compound	space group	system	method	result
PtK3H5	P4/mbm, #127	-	r²SCAN	in-plane (ab) electron effective mass 1.2 m_e; electron m* (∥ c) 1.2 m_e
CuRh2Ta	Fm-3m, #225	-	r²SCAN	partial DOS of Ta 5d states at E_F per eV and Ta atom 0.33; partial DOS of Rh 4d states at E_F per eV and Rh atom 0.20; partial DOS of Cu 3d states at E_F per eV and Cu atom 0.037
C13H14N2O4	P21	-	r2SCAN+rVV10	hole effective mass along b 1.6 m_e; m_h* (2° from a) 7.0 m_e; m_h at 2° to the (001) plane normal 18 m_e
Ag3CaSr2	P-3m1, #164	-	r²SCAN	formation energy per atom -0.23 eV atom⁻¹
AuCo4Zr	F-43m, #216	197Au Mössbauer resonance	r²SCAN	Au Mössbauer ΔE_Q 0.00 mm/s
CoFe8	I4/mmm, #139	-	r²SCAN	plasma frequency ω_p 5.69 eV; √⟨v_F²⟩ 4.40 ×10⁵ m/s; λ × ρ_0 9.06 ×10⁻¹⁶ Ω m²; lowest free-carrier plasma energy 5.60 eV; largest principal plasma frequency 5.87 eV; ρλ product along the best axis 7.03 ×10⁻¹⁶ Ω m²
Sn2Ga3RhY3	P-62m, #189	-	r²SCAN	zz component of the Y electric-field-gradient tensor in its principal axis system 1.83 ×10²¹ V/m²; asymmetry parameter of the electric field gradient at Y 0.50; zz component of the Rh electric-field-gradient tensor in its principal axis system 2.66 ×10²¹ V/m²; asymmetry parameter of the electric field gradient at Rh 0.00; zz component of the Ga electric-field-gradient tensor in its principal axis system -9.33 ×10²¹ V/m²; asymmetry parameter of the electric field gradient at Ga 0.04
Ag2AuGa	P4/mmm	-	r²SCAN	maximum ρλ over the transport axes 9.98 ×10⁻¹⁶ Ω m²
Al4RhNi3	P4/mmm, #123	-	r²SCAN	3d orbital population per Ni atom (occupied states) 9.0; centroid of the occupied Ni 3d PDOS (E_F = 0) -2.39 eV; 4d orbital population per Rh atom (occupied states) 8.5; centroid of the occupied Rh 4d PDOS (E_F = 0) -3.47 eV; 3p orbital population per Al atom (occupied states) 2.3; centroid of the occupied Al 3p PDOS (E_F = 0) -4.60 eV
ZnAuCaGe2	I-4m2, #119	-	r²SCAN	atomic volume 19.6 A^3/atom
Pb2CaS3	Immm, #71	-	r2SCAN+rVV10	atomic volume 25.2 A^3/atom
La6Ge2AsS3	C2/m	-	r2SCAN+rVV10	As NQCC (absolute value) 14.0 MHz; highest pure quadrupole resonance frequency of arsenic 7.30 MHz
TiY3Rb3Se8	R-3m, #166	-	r2SCAN+rVV10	Bader volume averaged over Rb sites 28.3 Å^3; Bader volume averaged over Y sites 15.2 Å^3; Bader volume averaged over Ti sites 10.2 Å^3; Bader volume averaged over Se sites 37.5 Å^3
CrIn3Li3Cl8	C2/m, #12	-	r2SCAN+U	electron effective mass m_e* along the b direction 0.39 m_e; effective mass m_n* for electrons 6° away from the a axis 0.40 m_e; effective electron mass at 6° to the ab-plane normal 0.54 m_e
CrPd2Cu2	C2/m	-	r²SCAN	plasma frequency ω_p 3.78 eV; √⟨v_F²⟩ 4.34 ×10⁵ m/s; λ × ρ_0 16.1 ×10⁻¹⁶ Ω m²; lowest free-carrier plasma energy 2.95 eV; largest principal plasma frequency 4.49 eV; ρλ product along the best axis 11.8 ×10⁻¹⁶ Ω m²
OsCe6Br10	P-1, #2	-	r2SCAN+U	nearest-neighbour bond length d(Ce–Os) 2.74 angstrom; nearest-neighbour bond length d(Ce–Br) 2.91 angstrom
InNa3K2O4	Pnnm, #58	-	r²SCAN	electron m* (∥ c) 0.39 m_e; electron effective mass m_e* along the b direction 0.40 m_e; m_e* along a 0.41 m_e
Ca3As2	R-3c, #167	-	r2SCAN+rVV10	zz component of the Ca electric-field-gradient tensor in its principal axis system 3.88 ×10²¹ V/m²; asymmetry parameter of the electric field gradient at Ca 0.26; Ca NQCC (absolute value) 3.83 MHz; highest pure quadrupole resonance frequency of calcium 0.815 MHz; zz component of the As electric-field-gradient tensor in its principal axis system 1.12 ×10²¹ V/m²; asymmetry parameter of the electric field gradient at As 0.00
IrNiTi4	P4/mmm, #123	-	r²SCAN	ε_2^inter(3 eV) 17; ε_2^inter(5 eV) 10
TiEu2F8	C2/m, #12	-	r²SCAN	calculated energy band gap 0.00 eV
Ag3Au4Ga	Immm	-	r²SCAN	nearest-neighbour bond length d(Au–Ga) 2.61 angstrom; nearest-neighbour bond length d(Ag–Ga) 2.82 angstrom; smallest silver–silver separation d_min 2.86 angstrom; nearest-neighbour bond length d(Ag–Au) 2.86 angstrom
Sn2Ba6Ge	P-62m, #189	-	r²SCAN	reflectivity (450 nm) 44 %; reflectivity (550 nm) 43 %; reflectivity (633 nm) 45 %; reflectivity (650 nm) 47 %
AmNa3Sb2	P-3m1, #164	121Sb Mössbauer resonance	r2SCAN+rVV10	Sb Mössbauer shift δ (w.r.t. InSb) 0.88 mm/s; Mössbauer quadrupole coupling of antimony -3.65 mm/s; zz component of the Sb electric-field-gradient tensor in its principal axis system 8.34 ×10²¹ V/m²; asymmetry parameter of the electric field gradient at Sb 0.00
C13H10N2O	P21, #4	-	r2SCAN + SOC	r²SCAN bandgap including SOC 2.79 eV
GaCoCuO4	Imma, #74	-	r2SCAN+U	formation energy per atom -1.38 eV atom⁻¹
Zr6FeZn2	P-62m	-	r²SCAN	zz component of the Fe electric-field-gradient tensor in its principal axis system 7.06 ×10²¹ V/m²; asymmetry parameter of the electric field gradient at Fe 0.00; zz component of the Zn electric-field-gradient tensor in its principal axis system 6.32 ×10²¹ V/m²; asymmetry parameter of the electric field gradient at Zn 0.00; Zn NQCC (absolute value) 18.7 MHz; highest pure quadrupole resonance frequency of zinc 5.60 MHz
LiRb2BO3	C2, #5	-	r²SCAN	zz component of the Li electric-field-gradient tensor in its principal axis system 0.27 ×10²¹ V/m²; asymmetry parameter of the electric field gradient at Li 0.33; Li NQCC (absolute value) 0.263 MHz; highest pure quadrupole resonance frequency of lithium 0.134 MHz; zz component of the B electric-field-gradient tensor in its principal axis system 2.58 ×10²¹ V/m²; asymmetry parameter of the electric field gradient at B 0.16
InAg4Sb	F-43m, #216	-	r²SCAN	5s orbital population per Sb atom (occupied states) 1.8; centroid of the occupied Sb 5s PDOS (E_F = 0) -8.95 eV; 5p orbital population per Sb atom (occupied states) 3.4; centroid of the occupied Sb 5p PDOS (E_F = 0) -3.13 eV
Na4NiP2O7F2	Imma, #74	-	HSE06	calculated energy band gap 6.04 eV
AuRhMgSc	F-43m, #216	-	r²SCAN	ε_2^inter(3 eV) 11; ε_2^inter(5 eV) 6.6
Sc6Cu5In	Cmmm	-	r²SCAN	atomic volume 17.9 A^3/atom
SnCa2Br6	P-31m, #162	-	r2SCAN+rVV10 shifted to the HSE06 gap	static refractive index n(0) 1.97; high-frequency dielectric constant ε_∞ 3.89; refractive index n (λ = 589 nm) 2.05; Δn (long-wavelength limit) 0.070; optical birefringence at 589 nm 0.078; Abbe number 17